Calculated properties

formula & space group & system & method & remark & result \\
\hline
InHf3P & Cmcm & - & hybrid DFT (HSE06) & - & formation energy -0.68 eV/atom \\
Zr6N2O(001) & Pnnm & 19.5 Å thick film & hybrid DFT (HSE06) & - & work function 2.90 eV \\
RhCoF6 & R-3 & - & PBEsol+SOC & - & density of states within about 0.2 eV of the Fermi level 0.694 states/eV per atom; largest spin moment on one atom 2.849 μB; largest orbital moment on one atom, in size 0.223 μB \\
GeP & R-3m & isolated sheet, thickness of 3 layers & r2SCAN+D3(BJ) & - & mean distance to the nearest neighbour 2.336 Å; height between the outermost atoms 19.89 Å; mean spacing of the layers 7.678 Å \\
SnPbSSe & Pm & - & DFT-LDA & doubtful: it includes the strain energy of another functional's geometry & formation energy -0.50 eV/atom \\
Ga3In4Te6Se & P-1 & - & SOGGA & - & formation energy -0.26 eV/atom \\
ordered Sn0.5Ge0.5Te & Pmc2_1 & - & OFR2 & doubtful: it includes the strain energy of another functional's geometry & formation energy -0.12 eV/atom \\
In4Sr3Ge2(110) & C2/m & 4.3 Å thick film & DFT (r2SCAN) & - & surface energy 0.68 J/m2 \\
Sn2SiGeS4Se4 & P-1 & - & HSE12 & doubtful: it includes the strain energy of another functional's geometry & energy of mixing from SnGeS2Se2 and SnSiS2Se2 in the C2/m structure -1.196 meV/atom \\
ordered Hg0.2Zn0.8Te & Imm2 & - & DFT-LDA & - & computed band gap 0.57 eV \\
Ga3ScY2O9 & P6_3 & - & SCAN & doubtful: it includes the strain energy of another functional's geometry & formation energy -3.05 eV/atom \\
NiIrRa2O6 & Fm-3m & Au-for-Ni substitution, 1 out of 4 & DFT (PBEsol) & doubtful: the moment doesn't fit the electron count, so bands are partly filled on this k-mesh & density of states within about 0.4 eV of the Fermi level 0.505 states/eV per atom; spin polarisation near the Fermi level -8.21 %; net spin moment of the cell 17.29 μB; largest spin moment on one atom 1.600 μB \\